DFT results

formula	space group	system	theory	remark	result	experiment
tetragonal CoPtNi2GeSi	P4mm	-	r²SCAN	-	lattice constant a 3.488 Å; lattice constant c 6.070 Å; density 10.61 g/cm³; mean distance to the nearest neighbour 2.318 Å; mean distance from Co to its 13 nearest neighbours 2.762 Å	-
rhombohedral CdTl4Sb4Te	R3m	-	LAK	doubtful: it includes the strain energy of another functional's geometry	formation energy -0.01 eV per atom	-
Pb3Ge5	Pmm2	-	PBEsol	without LO-TO splitting	highest zone-center phonon 241 cm⁻¹	-
rhombohedral RbInO2	R-3m	-	PBEsol	-	formation energy -1.61 eV per atom	-
A15 Cr3Ge	-	-1% biaxial strain in the (001) plane	PBEsol	-	theoretical band gap 0.00 eV	unstrained Cr3Ge (A15, Pm-3n): band gap 0 eV (a metal, no gap)
rhombohedral Sn2ZrSe6	R-3	-3.6% biaxial strain in the (0001) plane, other dimensions held	r2SCAN+D3(BJ)	-	lowest optical phonon at the zone centre (negative if imaginary) 15.96 cm⁻¹	-
Bi2WO6	Aea2	-2.25% uniaxial strain along [010]	SCAN+rVV10	-	theoretical smallest direct gap 2.463 eV	-
orthorhombic HfAl2	Cmmm	-	PBEsol	-	volume 17.3 Å³ per atom	-
hexagonal ordered GaTe0.5Se0.5	P-6m2	+1.2% uniaxial strain along [11-20]	PET-OMAD-S+D3(BJ) (machine-learned potential)	-	energy relative to the unstrained cell 0.817 meV/atom; uniaxial stress, positive in tension 0.854 GPa	-
rhombohedral RbCu4P3	R-3m	-	r2SCAN+D3(BJ)-ATM	-	volume 17.6 Å³ per atom	-
rhombohedral ordered SrS0.5Se0.5	R3m	-	r²SCAN	-	density 4.036 g/cm³; mean distance to the nearest neighbour 3.058 Å; lattice constant a 4.273 Å; lattice constant c 22.34 Å; shortest distance from Sr to another atom 3.024 Å	-
tetragonal Ba2RuRhPb2	P-4m2	-	r²SCAN	-	density of states within about 0.2 eV of the Fermi level 0.707 states/eV per atom; shear modulus (Hill average) 19.22 GPa; Young's modulus (Hill average) 49.03 GPa; elastic constant C11 88.96 GPa; elastic constant C12 35.98 GPa; elastic constant C13 19.02 GPa	-
orthorhombic Cs2InP	Amm2	-	PBEsol	-	lowest optical phonon at the zone centre (negative if imaginary) 35.21 cm⁻¹	-
orthorhombic Mn2ZnGaGe2	Cmcm	-	MACE-MPA-0 (machine-learned potential)	-	formation energy -0.11 eV per atom	-
orthorhombic Ta2AlCo5	C222	-	PBEsol	-	lowest optical phonon at the zone centre (negative if imaginary) 86.45 cm⁻¹	-
AlB2-type NbB2	P6/mmm	-1.6% biaxial strain in the (10-10) plane	MS2	-	volume 8.9 Å³ per atom	-